Relaxed structures from a DFT study of a C vacancy near the interface of nitrided SiO2 on the polar faces of 4H-SiC

They can include metastable forms and reference structures, such as a clean host or a free molecule. Learned potentials proposed many of the starting structures, and made any amorphous part.

A periodic cell (C82H3N13O62Si122), relaxed in r2SCAN:
282
Lattice="11.0972 0 0 -0.4268 11.089 0 -0.4669 -0.38 26.8402" pbc="T T T"
C 8.01 0.746 0.53
C 2.041 2.066 0.718
C 6.407 6.502 0.659
C 0.252 7.952 0.691
C 10.149 2.958 0.793
C 3.389 7.322 0.812
N 5.454 9.635 0.772
N 5.01 1.381 0.943
C 1.253 5.076 0.877
N 8.404 8.809 0.863
N 2.467 10.252 0.949
N 10.562 10.984 0.895
N 7.093 3.631 0.99
N 4.203 4.297 0.988
N 9.291 5.826 0.98
Si 7.141 10.061 1.207
Si 9.748 1.156 1.303
Si 5.257 7.922 1.29
Si 10.073 9.299 1.286
Si 1.593 0.328 1.362
Si 6.684 1.924 1.355
Si 3.766 2.596 1.371
Si 0.783 3.345 1.429
Si 8.788 4.15 1.424
Si 5.846 4.821 1.43
Si 8.086 7.078 1.355
Si 2.036 8.556 1.357
Si 4.161 10.747 1.352
Si 2.976 5.533 1.462
Si -0.132 6.254 1.466
C 7.142 10.071 3.138
C 9.684 1.141 3.208
C 6.691 1.882 3.245
C 8.005 7.051 3.234
C 1.974 8.475 3.248
C 10.13 9.242 3.203
C 1.584 0.37 3.253
C 3.712 2.575 3.267
C 0.738 3.332 3.296
C 8.813 4.096 3.293
C 5.808 4.949 3.305
C 2.852 5.553 3.324
C -0.135 6.282 3.318
C 4.167 10.627 3.253
Si 6.667 8.296 3.625
Si 8.838 10.49 3.831
Si 6.27 0.139 3.869
Si 3.299 0.825 3.896
Si 0.298 1.603 3.884
Si 8.398 2.359 3.884
Si 5.404 3.138 3.9
Si 2.442 3.813 3.929
Si 10.531 4.559 3.923
Si 7.54 5.354 3.91
Si 1.557 6.771 3.924
Si 9.686 7.545 3.897
Si 0.718 9.736 3.881
Si 4.468 6.161 4.022
Si 3.679 8.859 3.97
C 6.63 8.269 5.665
C 8.814 10.474 5.739
C 6.255 0.139 5.77
C 3.28 0.866 5.788
C 0.285 1.6 5.777
C 8.397 2.35 5.778
C 5.416 3.1 5.787
C 2.426 3.825 5.809
C 10.53 4.565 5.803
C 7.535 5.322 5.792
C 1.563 6.785 5.814
C 9.664 7.538 5.783
C 3.671 9.005 5.841
C 0.707 9.732 5.778
C 4.542 6.043 5.871
Si 1.567 0.365 6.4
Si 9.67 1.103 6.386
Si 6.691 1.859 6.407
Si 3.713 2.597 6.413
Si 0.714 3.328 6.412
Si 8.813 4.084 6.402
Si 5.836 4.818 6.437
Si 2.839 5.55 6.449
Si -0.156 6.301 6.414
Si 7.939 7.055 6.375
Si 4.97 7.78 6.432
Si 10.093 9.256 6.406
Si 7.096 9.981 6.359
Si 4.125 10.73 6.426
Si 1.972 8.508 6.451
C 1.569 0.363 8.281
C 9.672 1.1 8.268
C 6.689 1.86 8.3
C 3.717 2.601 8.293
C 0.716 3.333 8.293
C 8.808 4.087 8.276
C 5.835 4.817 8.322
C 2.85 5.557 8.318
C -0.157 6.307 8.291
C 7.953 7.049 8.287
C 4.979 7.777 8.322
C 1.981 8.507 8.341
C 10.099 9.258 8.302
C 7.105 9.982 8.273
C 4.125 10.729 8.32
Si -0.134 -0.108 8.932
Si 7.967 0.62 8.919
Si 4.982 1.366 8.944
Si 2.018 2.077 8.891
Si 10.074 2.835 8.866
Si 7.116 3.588 8.939
Si 1.137 5.092 8.903
Si 9.242 5.807 8.924
Si 6.257 6.545 8.948
Si 8.39 8.77 8.928
Si 5.406 9.494 8.948
Si 4.127 4.324 8.957
Si 3.27 7.277 8.967
Si 0.268 8.019 8.96
Si 2.414 10.235 8.961
C 10.07 2.834 10.718
C -0.124 -0.099 10.84
C 7.972 0.628 10.823
C 4.978 1.367 10.839
C 2.03 2.068 10.754
C 7.124 3.593 10.834
C 1.145 5.105 10.763
C 9.252 5.802 10.832
C 6.262 6.543 10.845
C 8.398 8.777 10.829
C 5.4 9.484 10.85
C 4.132 4.327 10.865
C 3.265 7.27 10.872
C 0.262 8.016 10.868
C 2.409 10.229 10.872
Si 0.715 3.332 11.161
Si 9.693 1.141 11.436
Si 6.687 1.869 11.445
Si 8.85 4.063 11.441
Si 7.975 7.048 11.443
Si 1.575 0.394 11.507
Si 3.69 2.599 11.471
Si 5.853 4.82 11.486
Si 2.829 5.539 11.499
Si -0.14 6.276 11.496
Si 4.973 7.751 11.499
Si 1.969 8.495 11.495
Si 10.101 9.28 11.479
Si 7.106 9.997 11.457
Si 4.127 10.727 11.468
C 0.722 3.326 12.885
C 9.712 1.169 13.337
C 6.673 1.882 13.315
C 7.988 7.06 13.31
C 7.1 10.008 13.346
C 3.677 2.611 13.381
C 8.89 4.05 13.362
C 5.895 4.832 13.402
C 2.814 5.502 13.439
C 4.958 7.723 13.422
C 1.957 8.486 13.38
C 10.101 9.313 13.392
C 4.126 10.713 13.359
C 1.58 0.417 13.5
C -0.141 6.253 13.454
Si 0.345 1.837 13.908
Si 8.395 2.358 13.931
Si 2.2 3.735 13.901
Si -0.386 4.382 13.911
Si 7.655 5.332 13.935
Si 3.674 8.985 13.934
Si 6.245 0.159 13.954
Si 3.323 0.888 14.016
Si 5.413 3.128 13.997
Si 9.667 7.585 13.968
Si 6.688 8.264 13.98
Si 8.794 10.553 13.951
Si 4.543 5.964 14.065
Si 1.557 6.734 14.092
Si 0.708 9.745 14.078
C 0.72 3.298 15.207
O 7.957 5.454 15.55
H 6.702 8.259 15.461
O 3.631 0.97 15.642
O 8.381 2.191 15.572
O 3.484 8.95 15.559
O 8.548 10.736 15.588
N 6.295 0.408 15.7
O 4.553 5.685 15.709
N 9.504 7.781 15.682
N 5.372 3.105 15.76
N 0.732 9.435 15.828
N 1.633 6.804 15.872
Si 7.918 0.753 16.202
Si 5.052 1.465 16.302
H 0.704 3.273 16.296
Si 2.132 8.447 16.302
Si 8.992 6.323 16.444
Si 5.016 4.5 16.743
O 10.365 5.45 16.72
Si -0.622 8.783 16.712
Si 0.619 6.265 17.192
O 6.131 5.173 17.725
O 0.034 7.693 17.737
O 7.921 0.864 17.781
O 3.921 3.937 17.842
O 8.231 6.775 17.767
O 2.599 8.438 17.827
O 9.768 9.701 17.843
O 4.902 1.516 17.919
Si 6.886 6.346 18.54
O 1.19 5.671 18.614
O 5.968 7.672 18.712
O 0.294 0.658 18.848
Si 4.004 2.596 18.763
O 2.52 2.007 18.995
Si 10.024 10.476 19.235
Si 7.634 0.385 19.288
O 6.043 10.339 19.34
Si 2.484 8.869 19.364
O 2.095 10.438 19.383
Si 1.735 0.75 19.591
O 9.017 -0.236 19.806
Si 5.55 8.837 19.76
O 7.458 5.808 19.946
Si 0.714 6.387 20.034
O 3.959 8.781 20.005
O 7.425 1.739 20.142
O 10.176 6.205 20.112
O 1.444 7.856 20.097
O 4.655 2.811 20.216
O -0.362 9.809 20.573
Si 8.836 5.521 20.751
O 8.946 3.893 20.871
O 1.434 0.859 21.194
O 6.235 8.448 21.164
Si 7.938 2.708 21.347
O 1.241 5.687 21.404
Si 5.148 2.602 21.737
Si 0.23 10.662 21.846
O 6.565 3.372 21.919
O 5.459 1.056 22.14
O 8.633 6.157 22.213
O 7.614 10.425 22.167
O 8.683 1.834 22.494
Si 6.628 9.205 22.521
O 3.99 3.087 22.739
O 10.546 0.028 22.794
O 1.285 9.89 22.811
Si 8.991 0.327 23.006
Si 1.333 5.788 23.011
O 5.342 9.812 23.282
Si 5.302 0.243 23.533
O 1.844 4.357 23.535
Si 7.776 6.612 23.482
O 2.392 6.896 23.519
O 7.375 8.164 23.459
O 6.447 5.692 23.606
O -0.066 6.143 23.726
O 3.739 0.227 23.862
Si 3.2 3.648 24.021
Si 2.068 10.347 24.165
O 8.633 0.03 24.574
O 4.226 4.677 24.731
O 4.672 7.308 24.659
O 6.154 0.905 24.766
Si 5.348 5.835 24.773
O 8.673 6.534 24.808
Si 3.081 7.528 24.831
O 2.632 9.058 24.941
O 1.538 0.122 25.135
O 2.668 2.532 25.069
Si 10.167 6.058 25.092
O -0.035 2.146 25.207
O 8.293 2.4 25.334
O 10.04 4.473 25.449
Si 7.616 0.903 25.503
Si 1.445 1.648 25.681
Si 9.763 2.922 25.814
O 6.207 5.769 26.135
O -0.223 7.141 26.117
O 2.717 6.734 26.211
H 0.835 4.699 26.627

A periodic cell (C82H3N13O62Si122), relaxed in r2SCAN:
282
Lattice="11.0972 0 0 -0.4268 11.089 0 -0.4669 -0.38 26.8402" pbc="T T T"
C 7.983 0.724 0.557
C 3.224 7.321 0.575
C 2.024 2.091 0.714
C 0.178 7.975 0.67
C 10.13 2.96 0.811
N 5.391 9.661 0.775
N 5.003 1.441 0.902
C 1.221 5.091 0.883
C 6.271 6.601 0.852
N 8.356 8.805 0.895
N 2.439 10.29 0.92
N 10.534 10.99 0.898
N 7.092 3.652 0.984
N 4.195 4.329 0.982
N 9.228 5.851 1.023
Si 7.078 10.016 1.25
Si 9.723 1.152 1.316
Si 6.681 1.937 1.349
Si 4.844 8.024 1.283
Si 1.963 8.579 1.278
Si 10.028 9.307 1.293
Si 4.132 10.827 1.316
Si 1.568 0.352 1.353
Si 3.757 2.634 1.357
Si 0.769 3.362 1.431
Si 8.777 4.159 1.443
Si 2.964 5.578 1.418
Si 8.021 7.107 1.431
Si 5.834 4.821 1.46
Si -0.167 6.276 1.468
C 1.578 0.394 3.242
C 9.677 1.119 3.219
C 6.722 1.852 3.241
C 1.951 8.512 3.181
C 10.115 9.242 3.21
C 7.064 9.952 3.197
C 4.146 10.767 3.205
C 3.728 2.614 3.257
C 0.777 3.359 3.297
C 8.858 4.078 3.309
C 5.894 4.828 3.324
C 2.985 5.666 3.298
C -0.1 6.292 3.319
C 8 7.035 3.304
Si 3.724 8.986 3.634
Si 8.811 10.457 3.849
Si 6.274 0.127 3.87
Si 3.287 0.881 3.88
Si 0.308 1.615 3.885
Si 8.418 2.346 3.893
Si 5.442 3.088 3.907
Si 2.5 3.874 3.912
Si 10.57 4.567 3.927
Si 7.596 5.308 3.94
Si 1.615 6.81 3.898
Si 9.707 7.54 3.916
Si 0.715 9.755 3.863
Si 4.733 6.112 4.018
Si 6.672 8.159 3.976
C 3.758 8.967 5.671
C 6.296 0.128 5.773
C 3.307 0.866 5.774
C 0.316 1.606 5.777
C 8.428 2.345 5.787
C 5.454 3.084 5.795
C 2.471 3.837 5.795
C 10.569 4.567 5.806
C 7.581 5.315 5.821
C 1.61 6.785 5.79
C 9.711 7.531 5.801
C 6.736 8.268 5.845
C 0.746 9.734 5.762
C 8.849 10.472 5.756
C 4.61 6.035 5.867
Si 1.599 0.366 6.391
Si 9.706 1.104 6.393
Si 6.725 1.848 6.417
Si 3.747 2.593 6.408
Si 0.756 3.333 6.406
Si 8.857 4.074 6.416
Si 2.892 5.557 6.431
Si -0.103 6.3 6.412
Si 5.016 7.775 6.434
Si 2.044 8.507 6.38
Si 10.138 9.253 6.41
Si 7.15 9.996 6.421
Si 4.162 10.704 6.368
Si 5.883 4.802 6.453
Si 8.014 7.034 6.45
C 1.602 0.36 8.274
C 9.708 1.098 8.275
C 6.725 1.854 8.308
C 3.75 2.596 8.288
C 0.756 3.331 8.29
C 8.849 4.08 8.289
C 5.872 4.809 8.332
C 2.892 5.556 8.306
C -0.112 6.303 8.29
C 8.005 7.034 8.334
C 5.006 7.776 8.323
C 2.033 8.508 8.297
C 10.138 9.256 8.305
C 7.145 9.993 8.313
C 4.156 10.711 8.285
Si -0.098 -0.11 8.934
Si 8.005 0.624 8.942
Si 5.013 1.354 8.929
Si 2.051 2.073 8.888
Si 10.114 2.83 8.872
Si 7.153 3.582 8.948
Si 1.18 5.089 8.899
Si 9.291 5.796 8.945
Si 0.316 8.018 8.943
Si 8.432 8.768 8.947
Si 5.436 9.492 8.95
Si 2.449 10.228 8.942
Si 4.161 4.319 8.954
Si 6.29 6.541 8.955
Si 3.303 7.276 8.96
C 10.103 2.83 10.723
C -0.093 -0.101 10.842
C 8.005 0.63 10.839
C 5.007 1.358 10.831
C 2.059 2.063 10.751
C 7.156 3.59 10.841
C 1.179 5.1 10.76
C 9.289 5.795 10.845
C 6.289 6.541 10.849
C 8.431 8.775 10.841
C 4.161 4.322 10.863
C 3.292 7.267 10.868
C 0.298 8.014 10.858
C 5.429 9.482 10.852
C 2.44 10.224 10.861
Si 0.748 3.328 11.162
Si 9.726 1.139 11.445
Si 6.714 1.866 11.448
Si 8.883 4.058 11.45
Si 8.005 7.043 11.445
Si 1.606 0.389 11.504
Si 3.719 2.593 11.466
Si 5.879 4.816 11.486
Si 2.858 5.536 11.497
Si -0.105 6.273 11.496
Si 4.999 7.749 11.5
Si 1.999 8.492 11.493
Si 10.135 9.277 11.48
Si 7.135 9.996 11.463
Si 4.154 10.721 11.467
C 0.747 3.324 12.887
C 9.739 1.167 13.345
C 6.695 1.879 13.318
C 8.009 7.054 13.31
C 3.702 2.605 13.377
C 8.914 4.047 13.371
C 5.915 4.827 13.4
C 2.836 5.5 13.435
C 4.979 7.721 13.424
C 1.978 8.483 13.38
C 10.125 9.309 13.392
C 7.122 10.005 13.351
C 4.148 10.708 13.361
C 1.605 0.412 13.5
C -0.116 6.25 13.452
Si 0.372 1.834 13.911
Si 8.418 2.354 13.936
Si 2.227 3.732 13.9
Si -0.361 4.38 13.914
Si 7.671 5.327 13.934
Si 3.693 8.98 13.941
Si 6.266 0.156 13.956
Si 3.346 0.883 14.016
Si 5.434 3.124 13.998
Si 9.687 7.58 13.966
Si 6.71 8.26 13.981
Si 8.816 10.55 13.955
Si 4.562 5.961 14.061
Si 1.578 6.73 14.091
Si 0.728 9.741 14.08
C 0.75 3.297 15.208
H 6.72 8.253 15.463
O 3.648 0.966 15.643
O 8.399 2.188 15.577
O 7.945 5.455 15.551
O 3.492 8.939 15.566
O 8.564 10.736 15.592
N 6.31 0.406 15.701
O 4.557 5.68 15.703
N 9.504 7.78 15.677
N 5.385 3.103 15.76
N 0.74 9.429 15.831
N 1.635 6.794 15.872
Si 7.932 0.752 16.205
Si 5.067 1.464 16.305
H 0.736 3.272 16.298
Si 2.137 8.436 16.307
Si 8.98 6.326 16.441
Si 5.014 4.495 16.738
O 10.351 5.447 16.701
Si -0.623 8.78 16.708
Si 0.605 6.256 17.181
O 6.12 5.175 17.722
O 0.027 7.685 17.732
O 7.918 0.87 17.784
O 3.913 3.932 17.832
O 8.218 6.778 17.764
O 2.59 8.418 17.836
O 9.749 9.686 17.838
O 4.915 1.522 17.923
Si 6.864 6.358 18.53
O 1.135 5.648 18.611
O 5.943 7.684 18.692
O 0.267 0.652 18.818
Si 3.99 2.591 18.755
O 2.509 1.982 18.946
Si 9.996 10.475 19.223
Si 7.609 0.388 19.286
O 6.012 10.346 19.331
Si 2.454 8.849 19.373
O 2.056 10.417 19.381
Si 1.709 0.742 19.559
Si 5.521 8.841 19.748
O 8.989 -0.241 19.802
O 7.411 5.82 19.945
Si 0.652 6.372 20.023
O 3.933 8.777 20.011
O 7.393 1.738 20.144
O 10.107 6.236 20.125
O 1.416 7.825 20.103
O 4.598 2.815 20.228
O -0.388 9.82 20.564
Si 8.777 5.528 20.764
O 8.91 3.899 20.866
O 6.218 8.452 21.147
O 1.399 0.887 21.158
Si 7.898 2.718 21.344
O 1.143 5.614 21.374
Si 5.107 2.639 21.75
Si 0.195 10.698 21.824
O 6.53 3.405 21.9
O 5.414 1.097 22.168
O 8.522 6.126 22.236
O 7.587 10.422 22.172
O 8.621 1.844 22.506
Si 6.586 9.21 22.511
O 10.512 0.069 22.77
O 3.974 3.161 22.762
O 1.254 9.94 22.788
Si 8.955 0.337 23.006
Si 1.246 5.787 22.973
O 5.289 9.827 23.245
O 2.265 6.979 23.356
Si 5.266 0.254 23.542
Si 7.691 6.606 23.516
O 7.297 8.159 23.467
O 1.824 4.412 23.564
O 6.37 5.699 23.738
O -0.144 6.12 23.719
O 3.708 0.242 23.892
Si 3.173 3.692 24.052
Si 2.013 10.384 24.156
O 8.617 0.023 24.577
O 4.51 7.335 24.593
Si 2.917 7.538 24.715
O 6.135 0.877 24.782
O 4.183 4.69 24.825
O 8.604 6.533 24.826
Si 5.236 5.91 24.86
O 2.517 9.07 24.923
O 1.481 0.157 25.122
O 2.634 2.553 25.065
Si 10.099 6.061 25.093
O -0.068 2.181 25.208
O 8.26 2.379 25.361
Si 7.595 0.875 25.52
O 9.97 4.485 25.484
Si 1.409 1.677 25.68
Si 9.723 2.925 25.833
O 2.434 6.676 26.015
O -0.328 7.17 26.104
O 5.995 6.048 26.274
H 0.814 4.722 26.633

A periodic cell (C82H3N13O62Si122, charge +1, net moment 1 μB), relaxed in r2SCAN:
282
Lattice="11.0972 0 0 -0.4268 11.089 0 -0.4669 -0.38 26.8402" pbc="T T T"
C 7.95 0.694 0.538
Si 4.875 7.855 0.498
C 6.299 6.545 0.568
C 2.007 2.037 0.711
C 0.22 7.924 0.706
C 10.108 2.929 0.797
N 5.361 9.536 0.809
N 4.966 1.354 0.937
C 1.189 5.047 0.9
N 8.344 8.787 0.874
N 10.516 10.958 0.893
N 7.051 3.611 0.954
N 4.137 4.275 0.981
N 9.201 5.828 1.01
N 2.419 10.213 0.953
C 3.305 7.287 1.218
Si 7.061 9.986 1.228
Si 9.696 1.125 1.302
Si 6.644 1.897 1.339
Si 5.792 4.806 1.341
Si 7.979 7.083 1.347
Si 10.027 9.275 1.272
Si 1.546 0.307 1.356
Si 3.719 2.572 1.367
Si 0.739 3.312 1.433
Si 8.741 4.13 1.416
Si 1.971 8.532 1.411
Si 4.1 10.726 1.35
Si 2.91 5.5 1.487
Si -0.2 6.238 1.476
C 9.639 1.119 3.211
C 6.668 1.866 3.236
C 5.808 4.894 3.249
C 7.885 7.059 3.245
C 10.089 9.225 3.202
C 7.057 10.01 3.174
C 4.125 10.683 3.248
C 1.543 0.364 3.253
C 3.677 2.576 3.267
C 0.709 3.321 3.303
C 8.786 4.084 3.29
C -0.175 6.279 3.328
C 1.955 8.491 3.307
C 2.836 5.546 3.359
Si 8.798 10.473 3.845
Si 6.236 0.147 3.886
Si 3.249 0.848 3.903
Si 0.259 1.592 3.893
Si 8.368 2.349 3.889
Si 5.381 3.105 3.887
Si 10.502 4.548 3.93
Si 7.513 5.328 3.911
Si 9.634 7.537 3.904
Si 6.673 8.307 3.925
Si 0.674 9.742 3.911
Si 2.41 3.798 3.951
Si 4.522 6.034 3.984
Si 1.532 6.773 3.952
Si 3.652 9.006 3.956
C 6.238 0.138 5.784
C 3.257 0.863 5.793
C 0.263 1.598 5.783
C 8.376 2.347 5.781
C 5.397 3.102 5.779
C 2.408 3.82 5.822
C 10.51 4.561 5.807
C 7.518 5.321 5.795
C 4.542 6.06 5.832
C 1.542 6.783 5.828
C 9.64 7.531 5.791
C 6.654 8.28 5.796
C 3.673 9.001 5.822
C 0.681 9.734 5.797
C 8.793 10.472 5.751
Si 1.543 0.367 6.418
Si 9.653 1.105 6.4
Si 6.673 1.864 6.42
Si 3.695 2.595 6.425
Si 0.694 3.325 6.426
Si 8.797 4.078 6.413
Si 5.827 4.816 6.443
Si 2.824 5.552 6.447
Si -0.176 6.294 6.428
Si 7.945 7.036 6.436
Si 10.071 9.253 6.426
Si 7.092 10.009 6.424
Si 4.11 10.737 6.441
Si 4.957 7.781 6.466
Si 1.955 8.505 6.456
C 1.553 0.364 8.29
C 9.656 1.101 8.276
C 6.673 1.863 8.307
C 3.705 2.6 8.298
C 0.702 3.333 8.299
C 8.794 4.087 8.283
C 5.818 4.819 8.322
C 2.845 5.559 8.313
C -0.171 6.306 8.299
C 7.947 7.041 8.32
C 4.96 7.775 8.335
C 1.971 8.509 8.341
C 10.082 9.257 8.314
C 7.093 9.993 8.309
C 4.109 10.727 8.326
Si -0.149 -0.107 8.947
Si 7.955 0.63 8.945
Si 2.004 2.078 8.903
Si 10.061 2.835 8.879
Si 1.128 5.092 8.909
Si 4.968 1.368 8.956
Si 7.102 3.59 8.95
Si 4.114 4.323 8.967
Si 9.235 5.8 8.95
Si 6.243 6.543 8.967
Si 3.253 7.276 8.982
Si 0.255 8.019 8.97
Si 8.379 8.77 8.955
Si 5.389 9.497 8.969
Si 2.397 10.236 8.974
C 10.06 2.836 10.725
C -0.136 -0.097 10.847
C 7.961 0.634 10.838
C 4.967 1.368 10.844
C 2.019 2.07 10.76
C 7.113 3.597 10.839
C 1.138 5.107 10.765
C 9.244 5.8 10.847
C 8.386 8.778 10.843
C 4.122 4.329 10.869
C 6.249 6.544 10.854
C 3.253 7.271 10.88
C 0.252 8.017 10.872
C 5.387 9.485 10.86
C 2.397 10.231 10.877
Si 0.706 3.334 11.17
Si 1.563 0.397 11.519
Si 9.684 1.144 11.45
Si 6.675 1.873 11.457
Si 3.679 2.602 11.481
Si 8.841 4.063 11.455
Si 5.842 4.822 11.498
Si 2.82 5.54 11.512
Si -0.146 6.276 11.509
Si 7.964 7.047 11.458
Si 4.961 7.752 11.514
Si 1.958 8.498 11.505
Si 10.092 9.281 11.492
Si 7.094 10 11.471
Si 4.115 10.73 11.479
C 0.714 3.33 12.892
C 9.705 1.171 13.344
C 6.664 1.886 13.32
C 7.978 7.059 13.319
C 3.669 2.615 13.386
C 8.882 4.051 13.368
C 5.887 4.835 13.407
C 2.808 5.505 13.446
C 4.948 7.727 13.43
C 1.947 8.492 13.383
C 10.091 9.313 13.396
C 7.09 10.01 13.353
C 4.117 10.718 13.362
C 1.571 0.42 13.504
C -0.145 6.255 13.459
Si 0.337 1.84 13.917
Si 8.387 2.359 13.939
Si 2.192 3.737 13.911
Si -0.393 4.384 13.921
Si 7.647 5.331 13.945
Si 3.664 8.991 13.941
Si 6.236 0.162 13.96
Si 3.314 0.892 14.023
Si 5.405 3.132 14.006
Si 9.659 7.584 13.974
Si 6.679 8.267 13.991
Si 8.785 10.554 13.957
Si 4.537 5.968 14.076
Si 1.554 6.743 14.099
Si 0.695 9.749 14.085
C 0.714 3.298 15.214
H 6.692 8.262 15.472
O 3.625 0.977 15.645
O 8.374 2.191 15.576
O 7.957 5.445 15.557
O 3.472 8.971 15.562
O 8.54 10.736 15.59
N 6.287 0.41 15.701
O 4.561 5.694 15.716
N 9.496 7.772 15.683
N 5.371 3.111 15.764
N 0.713 9.443 15.83
N 1.641 6.821 15.87
Si 7.91 0.752 16.204
Si 5.047 1.47 16.305
H 0.699 3.271 16.302
Si 2.121 8.469 16.31
Si 8.998 6.31 16.449
O 10.381 5.448 16.708
Si -0.637 8.776 16.713
Si 5.023 4.508 16.751
Si 0.631 6.268 17.183
O 6.136 5.172 17.741
O 0.04 7.693 17.732
O 7.915 0.863 17.779
O 3.915 3.947 17.834
O 8.25 6.754 17.777
O 2.584 8.492 17.833
O 9.716 9.67 17.839
O 4.898 1.519 17.918
O 1.233 5.677 18.588
Si 6.903 6.341 18.556
Si 3.995 2.604 18.75
O 5.997 7.677 18.711
O 0.322 0.611 18.761
O 2.51 2.019 18.971
Si 10.02 10.472 19.204
Si 7.646 0.407 19.293
Si 2.496 8.887 19.381
O 6.068 10.348 19.363
O 2.123 10.459 19.456
Si 1.724 0.761 19.564
O 9.042 -0.185 19.81
Si 5.57 8.839 19.758
O 7.486 5.809 19.965
Si 0.745 6.381 20.007
O 3.979 8.78 19.998
O 7.458 1.783 20.118
O 10.211 6.196 20.051
O 1.468 7.851 20.102
O 4.65 2.823 20.199
O -0.369 9.81 20.545
Si 8.885 5.544 20.744
O 8.992 3.919 20.919
O 1.341 0.924 21.145
O 6.239 8.428 21.163
Si 7.965 2.731 21.341
O 1.251 5.652 21.373
Si 5.196 2.609 21.695
Si 0.198 10.696 21.802
O 6.587 3.414 21.874
O 5.584 1.071 22.074
O 8.766 6.267 22.178
O 7.628 10.382 22.162
O 8.664 1.819 22.494
Si 6.627 9.172 22.522
O 4.049 3.043 22.735
O 1.305 9.956 22.729
O 10.538 0.017 22.8
Si 8.979 0.309 22.994
Si 1.376 5.791 22.971
O 5.349 9.833 23.273
O 2.291 7.027 23.441
Si 5.334 0.286 23.464
O 2.002 4.43 23.533
Si 7.906 6.62 23.477
O 7.348 8.126 23.478
O 6.748 5.501 23.644
O 3.751 0.393 23.684
O -0.016 6.026 23.737
O 4.813 7.09 23.762
Si 3.297 3.631 24.023
Si 2.15 10.442 24.021
Si 3.42 7.673 24.363
O 8.61 0.004 24.567
Si 5.462 5.799 24.565
O 2.936 9.178 24.63
O 4.389 4.598 24.739
O 6.134 0.907 24.756
O 8.805 6.656 24.809
O 1.637 0.121 25.099
O 2.677 2.564 25.083
Si 10.234 6.034 25.099
O -0.031 2.133 25.209
O 8.281 2.365 25.344
Si 7.592 0.872 25.49
O 9.989 4.463 25.488
Si 1.463 1.64 25.659
Si 9.751 2.895 25.811
O 3.724 7.177 25.884
O 6.196 6.033 26.012
O -0.106 7.076 26.149
H 0.791 4.669 26.651
